Computed values

## InGaZnO₄ (amorphous), In atom (bonded to 6 O; 3.41 Å from the defect) at an O vacancy holding one H (charge +1; as H on metal; the missing O was bonded to 2 Ga and 1 Zn; nearest metals Ga at 1.9 Å, Zn at 2.4 Å, Ga at 2.9 Å, Ga at 3.0 Å and In at 3.5 Å)
HSE06 on r2SCAN geometries results
remark: such values missed their lab check, which had only other elements; a learned potential made the glass
quadrupole coupling C_Q of ¹¹⁵In: 135 MHz